First-principles data

HSE06 on r²SCAN geometries gives a Zn atom (bonded to 3 O at 1.90 to 1.94 Å) in amorphous Ga-Zn oxide (Ga:Zn = 2:1) (defect-free, quenched sample 3) (remark: such values missed their lab check; a learned potential made the glass) a ⁶⁷Zn quadrupole coupling C_Q (eQV_zz/h) of 49.4 MHz.
PBEsol (partly with r²SCAN force constants) + T-matrix predicts that Cr_Al in aluminum nitride (charge -1, 4 unpaired electrons) (remark: not checked against measurements; the defect's scattering is probably a little low; a charged defect's resonance can depend on the cell's size; leaves out scattering by the defect's spin or reorientation; sensitive to a small gap between the defect's levels) has a lowest resonant phonon-scattering frequency, sharp or broad, from the scattering phase shifts of 3.1 THz.
HSE06 predicts that P_i in orthorhombic yttrium fluoride (remark: a lower state may be missing; the host's gap may be too narrow; this method missed its lab check) has a (-1/-3) charge transition level above the VBM of 7.50 eV and a (-1/-3) charge transition level below the CBM of 2.72 eV.
HSE06 ΔSCF on r²SCAN geometries gives the (Zr_Y–Ca_Y) defect complex in cubic yttria (charge 0, on the Y site with 6 O at 2.28 Å and the Y site with 6 O at 2.25 to 2.33 Å, atom: Zr with 6 O at 2.06 to 2.23 Å, part of the defect) (remark: such values missed their lab check, which had only other elements) a Zr 3d XPS chemical shift vs. Zr on the Y site (q = +1) of -0.37 eV.
r²SCAN+rVV10 gives the band of the S-C stretch of CH2 bonded to C and S (one mode per cell) at the reacting site after the step EtSH → SEt* + H* (EtSH dissociates at a bond to H) on pristine Mo(110) slab (1.1 nm² cell) (remark: the product may have lower forms) a bond length averaged over the stretching bonds of 1.849 Å and a Cartesian interatomic force constant along the bond of 7.3 eV/Å².
G0W0@ωB97X-D3(BJ)//ωB97X-D3(BJ) gives gaseous YCp (name: (cyclopentadienyl)yttrium) (remark: not checked against measurements; a ground state's spin is unsure) a binding energy of occupied level 1 counted down from the HOMO, degenerate levels counted once of 5.5 eV, a binding energy of occupied level 2 counted down from the HOMO, degenerate levels counted once of 9.3 eV, a binding energy of occupied level 3 counted down from the HOMO, degenerate levels counted once of 13.4 eV, a binding energy of occupied level 4 counted down from the HOMO, degenerate levels counted once of 13.5 eV, a binding energy of occupied level 5 counted down from the HOMO, degenerate levels counted once of 14.0 eV and a binding energy of occupied level 6 counted down from the HOMO, degenerate levels counted once of 17.8 eV.
HSE06 predicts that the (Zn_Si–Bi_Si) defect complex in silicon (charge 0, spin 1/2, about Cs symmetry, nucleus: Si with 1 Zn at 2.33 Å and 3 Si at 2.33 to 2.35 Å, 4.03 Å from the atom with the most spin, mean of 2 alike) (remark: probably depends on the cell's size) has a site spin magnetisation (Voronoi-cell integration) of 0.041 electrons, a s-orbital spin population in the atom's PAW sphere of 0.002 electrons, an integrated p spin density inside the atomic PAW sphere of 0.017 electrons and a d-orbital spin population in the atom's PAW sphere of 0.002 electrons.
r²SCAN on HSE06 geometries gives the (Li_Ga–Fe_Ga) defect complex in beta-gallium(III) oxide in No. 12 (charge +1, spin 3, on the Ga site with 4 O at a mean 1.84 Å and the Ga site with 6 O at a mean 2.00 Å, about C1 symmetry, nucleus: Fe with 6 O at 1.71 to 2.13 Å, part of the defect and with the most spin) a site spin magnetisation (Voronoi-cell integration) of 3.365 electrons.
optB88-vdW on rev-vdW-DF2 geometries gives an ordered monolayer of the alcohol C10H5F17O (R-OH → RO* + H*, R = 1H,1H,2H,2H-perfluorodecyl, H* on a surface anion) on bare tetragonal SrTiO3(001), TiO2-ended (1.65 molecules per nm², 1 per cell) (remark: this kind of calculation missed its lab check; such changes were mostly too negative) a ΔWF upon coating (vacuum-level offset, band bending not included) of -0.03 eV.
DD-PBE0 on HSE06 geometries predicts that the (Fe_Ga–Cd_Ga) defect complex in gallium nitride (charge -1, spin 5/2, about Cs symmetry, nucleus: Ga with 4 N at 1.90 to 1.96 Å, 3.2 Å from the atom with the most spin, mean of 2 alike) (remark: the isotropic part lacks core polarization) has a gallium-69 contact hyperfine constant of 9.91 MHz and an axial hyperfine coupling constant b of ⁶⁹Ga (with A∥ = a + 2b) of 1.48 MHz.
r²SCAN on HSE06 geometries gives the (V_N–B_N) defect complex in h-boron nitride in No. 194 (at the measured lattice, charge 0, spin 1/2, about Cs symmetry, nucleus: B with 3 B at 1.58 to 1.63 Å, part of the defect and with the most spin) a CQ(¹¹B) of 4.51 MHz and a site spin magnetisation (Voronoi-cell integration) of 0.386 electrons.
rev-vdW-DF2 gives NH2 adsorbed on Ir(111) with a precoverage of 2.9 PF3 nm⁻² (1.03 nm² cell) a minimum adsorbate–surface N–Ir distance of 2.09 Å and an internal N-H bond length of the adsorbate of 1.02 Å.
CCSD(T)//ωB97X-D3(BJ) predicts that the gas-phase dissociation ScCl3(OMe2) → ScCl2(OMe2) + Cl (remark: not checked against measurements) has a bond dissociation energy at 0 K of 5.42 eV.
HSE06 gives a V_O+NH defect near the interface of monoclinic-phase HfO2(001) on amorphous SiO2 (0.2 Å into the monoclinic HfO2 from interface 1) (remark: one site in one model; involves a charge at which the stack's own anions bond to each other; this method missed its lab check) a trap level Et(+2/0) above EV of monoclinic HfO2 of 1.05 eV.
PBEsol gives zinc-doped zinc blende BeO, 8.33 at.% on the cation sublattice (stress-free, one quasi-random Be44Zn4O48 cell) (remark: not checked against measurements) a lattice parameter a of 3.862 Å.
HSE06 predicts that Ni_Ge in alpha-quartz germania in No. 152 (remark: this charge state isn't settled) has a distance between Ni and its nearest neighbor O in the +3 charge state of 1.75 Å, a distance of the Ni atom from the lattice site, charge +3 of 2.28 Å, a distance between Ni and its nearest neighbor O in the +2 charge state of 1.82 Å, a distance of the Ni atom from the lattice site, charge +2 of 1.92 Å, a distance between Ni and its nearest neighbor O in the -1 charge state of 1.81 Å and a distance of the Ni atom from the lattice site, charge -1 of 0.03 Å.
r²SCAN molecular dynamics gives the recoil ejection of Ni from the surface of pristine nickel (111) surface (kick along the outward normal to the Ni atom, which has 9 Ni-Ni bonds to the surface and is outermost, 0.62 nm² cell at 0 K, one trajectory after a recoil of 6.479 eV) a backward pull on the Ni atom 12.95 fs into the trajectory of 1.95 eV/Å, a backward pull on the Ni atom 23.6 fs into the trajectory of 1.75 eV/Å, a backward pull on the Ni atom 37.53 fs into the trajectory of 2.23 eV/Å, a backward pull on the Ni atom 50.78 fs into the trajectory of 2.21 eV/Å, a backward pull on the Ni atom 69.83 fs into the trajectory of 1.76 eV/Å and a backward pull on the Ni atom 93.97 fs into the trajectory of 1.15 eV/Å.
detailed balance with unit sticking on r²SCAN+rVV10//rev-vdW-DF2 gives atomic F adsorbed on Al/Cu-terminated θ-CuAl2(101) (remark: the same calculation in rev-vdW-DF2 missed its lab check on binding energies) a log10 of the rate constant for desorption in s⁻¹ at 200 °C of -42.6, a log10 of the rate constant for desorption in s⁻¹ at 300 °C of -32.7 and a log10 of the rate constant for desorption in s⁻¹ at 400 °C of -25.8.
r²SCAN ΔSCF on r²SCAN+rVV10 geometries predicts that a surface Ti atom (bonded to 5 N, and to W of the adsorbate; level with the adsorbate-free surface's top heavy atom) beside the adsorbed product of the step W(CO)6 → W(CO)5* + CO* on clean (100) surface of TiN (coverage 0.86 per nm²) (remark: its lab check passed, but had no case like this; the program warned about the relaxation's electronic state; the product may have lower forms) has a binding energy offset of the titanium 2p3/2 photoemission peak from the substrate's own peak of 0.29 eV, a Ti 2p3/2 initial-state shift vs. the substrate line of 0.36 eV and a final-state relaxation term in BE(Ti 2p3/2) − BE(substrate Ti 2p3/2) of -0.07 eV.
r²SCAN with half a core hole gives an O atom (neighbours Zn at 1.85 Å (which has 3 O), In at 2.03 Å (4 O), In at 2.22 Å (6 O); 3.19 Å from the defect) at an O vacancy (charge +2; the missing O was bonded to 2 In and 1 Zn; nearest metals Zn at 2.0 Å, In at 2.0 Å, In at 2.6 Å, Ga at 3.1 Å and Ga at 3.2 Å) in amorphous InGaZnO4 (cooled at 270 K/ps) (remark: such values missed their lab check; a learned potential made the glass) a ΔE_onset (O K-edge XAS, relative to the same atom without the defect) of -0.02 eV and a ΔE_centroid (O K-edge XAS, relative to the same atom without the defect) of 0.31 eV.
rev-vdW-DF2//r²SCAN+rVV10 predicts that the reaction Cl(g) + H* → HCl(g) (abstraction by a radical) at a surface C atom on (000-1)-oriented 4H-SiC with its surface capped by H atoms (0.98 nm² cell) (remark: not checked against measurements; a state is metallic, and so sensitive to the k-mesh; the surface has already gained unpaired spins) has an E(pre-reaction complex) − E(surface) − E(gas-phase reactant) of -1.27 eV.
transition-state theory on rev-vdW-DF2//r²SCAN+rVV10 predicts that the ligand transfer F* + BCl3 → Cl* + BFCl2, which hands Cl to a top Al atom (originally bonded to 2 O and 2 F) on fluorinated alpha-Al2O3(0001), 10.2 F/nm² (1.37 nm² cell) (remark: r2SCAN+rVV10 missed its lab check on barriers; a lower path may exist; the starting site has a lower form) has a log10 r (r in s⁻¹ per free site) from the gas phase at 1 Torr, 150 °C of 3.4, a log10 r (r in s⁻¹ per free site) from the gas phase at 1 Torr, 250 °C of 3.0 and a log10 r (r in s⁻¹ per free site) from the gas phase at 1 Torr, 350 °C of 2.8.
ωB97M-V/SMD//B3LYP-D4 gives the aqueous cleavage of the Ti-O bond of Ti(OH)F2-OTi(OH)3 (a cluster model of TiO2) by HF2⁻ (3 further explicit waters, etchant at 1 mol/L, a path on which the metal first binds the new group) (remark: this method missed its lab check; includes the metal's uptake of water; the metal may hold too few waters; forms with a further bridge, which can be much lower, were left out) an electronic energy of the reactant complex relative to the isolated reactants of -116.0 kJ mol⁻¹, an electronic energy of the first transition state (Ti–F bond formation with hydrogen transfer) with respect to the isolated reactants of -85.6 kJ mol⁻¹, a ΔE_elec(separated reactants → IM1, bond unbroken, new metal-bound group other than H2O) of -147.8 kJ mol⁻¹, an electronic energy of TS2 (Ti–F bond formation) relative to separated reactants of -113.4 kJ mol⁻¹, an electronic energy of the second intermediate (bond intact, new non-water ligand on the metal) relative to separated reactants of -173.1 kJ mol⁻¹ and a ΔE_elec of the third TS (2 H transfers) relative to the isolated reactants of -106.6 kJ mol⁻¹.
DD-PBE0 on HSE06 geometries gives P on C's site next to P on Si's site in 4H-SiC in P63mc (4H polytype, charge +1, spin 1/2, on the hexagonal site of C and the quasi-cubic site of Si, about Cs symmetry, nucleus: P with 3 C at 1.79 to 1.80 Å and 1 P at 2.20 Å, part of the defect and with the most spin) (remark: this charge is never the stable one; the isotropic part lacks core polarization) a ³¹P isotropic hyperfine interaction a_iso of 99.5 MHz and a ³¹P dipolar HFC A_dip (A∥ = A_iso + 2A_dip) of 86.1 MHz.
PBEsol on r²SCAN geometries gives an added In atom in a-HfO2 (mean over cells' lowest sites) (remark: not checked against measurements; a learned potential made the glass) a (+3/+1) charge transition level above the VBM of 2.11 eV.
r²SCAN on r²SCAN+rVV10 geometries gives the reaction Al-O + H2 → Al-H + H-O of one molecule with one Al-O bond in HfAl2O5 in the amorphous state (at one 1.82 Å bond picked as typical, with the attacked Al bonded to 5 O, and the leaving O to 3 Al at angles of 98° and 132° to the bond) (remark: the same calculation in r2SCAN+rVV10 missed its lab check on reaction energies; a learned potential made the glass; other bonds change too; the search is unsure in glasses with a metal; the attacked bond doesn't fully break) a product-state energy with the free molecule plus empty glass as the zero of energy (negative = more stable) of 1.65 eV.
ωB97M-V/C-PCM//B3LYP-D4 gives the attack of HF(aq) that breaks the Si–N bond of Si(OH)3-NH2 (a cluster representing silicon nitride) (4 further explicit waters, etchant at 1 mol/L, associative path) (remark: this method missed its lab check; the change with temperature is unreliable; ωB97M-V's Si-N barriers are far below those from measured etch rates) a log10 k (Eyring, per bond, k in s⁻¹, 80 °C, 1 M etchant) of 9.2.
PBEsol predicts that diffusion of the pair of substitutional Cl and a vacancy on Ni sites along the coincidence interface of NiAl(110) with Si-terminated 3C-SiC(111) (matched at 10:14 surface cells, rotated by 10.9°, SiC strained by 1.4% and -0.6%) (remark: the same calculation in r2SCAN missed its lab check; an idealized interface) has a ΔE_seg (reference: same defect in bulk NiAl, negative = segregation favored) of -2.37 eV.
r²SCAN+rVV10 gives a free-standing (111) slab of monoclinic (P21/c) ZrO2 with 6 cation layers (bare, doped with 2 Gd for Zr and 1 O vacancy per 49 Å² cell, dopants in the second cation layer) (remark: not checked against measurements) an ECN_av(Gd) of 6.65, a ⟨d_bond⟩ of Gd of 2.325 Å, a mean Gd Bader charge of 2.13 e, a shortest Gd–Gd distance of 3.57 Å, a minimum Gd–oxygen vacancy separation of 3.54 Å and an average change in bond vectors far from the dopants of 0.06 Å.
DD-PBE0 on HSE06 geometries gives La on Hf's site next to La on Hf's site in HfO2 in Pca21 (charge -1, spin 1/2, about C1 symmetry, nucleus: Hf with 7 O at 1.99 to 2.23 Å, 2.2 Å from the atom with the most spin) (remark: this charge is never the stable one; the defect's images may have set the spin's place; the electron may be partly the host's own; the isotropic part lacks core polarization) a ¹⁷⁷Hf isotropic hyperfine parameter a_iso of -23.1 MHz and a ¹⁷⁷Hf dipolar HFC A_dip (A∥ = A_iso + 2A_dip) of -0.75 MHz.
r²SCAN+rVV10 predicts that one Cs atom on free-standing monolayer 1H-WSe2 with O in place of one Se of the upper face (at the transition state for passing through) has a z (mid-plane of the sheet = 0) of -0.36 Å, a Bader charge of Cs of 0.61 e, a Cs magnetic moment (Hirshfeld) of 0.06 μ_B, a total spin magnetic moment of 1 μ_B, a shortest Cs-O distance of 2.43 Å and a shortest Cs-W distance of 2.52 Å.
HSE06 ΔSCF on r²SCAN geometries predicts that an In atom (neighbours O at 2.14, 2.17, 2.17, 2.22 and 2.38 Å; H at 1.89 Å; nearest metal Ga at 3.13 Å; 1.89 Å from the defect) at interstitial H (charge -1; as H on metal; nearest metals In at 1.9 Å, In at 2.3 Å, Ga at 3.0 Å, Ga at 3.1 Å and In at 3.2 Å) in amorphous InGaO_x (In/Ga = 2/1) (remark: not checked against measurements; a learned potential made the glass; usually not the lowest form at this charge; without the cell's charged background, about 0.2 eV higher per unit of positive charge) has an EB(In 3d) − ⟨EB(In 3d, defect-free film)⟩ of -0.51 eV.